Simulation summary

compound, symmetry, theory, DOS(E_F) [per eV per atom]
MgMn₄Pd₁₅, No. 123, r2SCAN, 0.83
Hf2ZrNiPd3As4, Pm, r2SCAN, 0.10
Y₄RuIr, No. 15, r2SCAN, 0.63
Sc5CoPd4, P4/mmm, r2SCAN, 0.53
NbCuAuZn, P4mm, r2SCAN, 0.66
MoMnP, No. 11, r2SCAN, 0.57
Mg2Al5, C2/c, r2SCAN, 0.36
Ba₂PdCuSb₂, No. 187, r2SCAN+rVV10, 0.24
Y₈GaAs₃Se₄, No. 166, r2SCAN, 0.25
Y3NiIr2In3, P-62m, r2SCAN, 0.55
SrCo₂P₂N, No. 139, r2SCAN, 0.33
La₆NiAg, No. 139, r2SCAN, 1.13
CaCo2B2, Fddd, r2SCAN, 0.20
ScTi2Nb, P4/mmm, r2SCAN, 1.51
Hf₅MoRu₄, No. 123, r2SCAN, 0.42
Cu₂HgGeTe₂Se₂, No. 42, r2SCAN+rVV10, 0.033
Sc₃In₂Se₆, No. 12, r2SCAN+rVV10, 0.30
Ir2ZnB, P63/mmc, r2SCAN, 0.34
Ti₂Pd₉Au, No. 123, r2SCAN, 0.47
Ca4PdGa3, Pmm2, r2SCAN, 0.51
CaEuPb₂, No. 123, r2SCAN, 0.41
Ba₂Zn₂Sn, No. 65, r2SCAN, 0.49
Y(CO₃)₂, No. 122, r2SCAN, 0.67
PdIrO₄, No. 109, r2SCAN, 0.50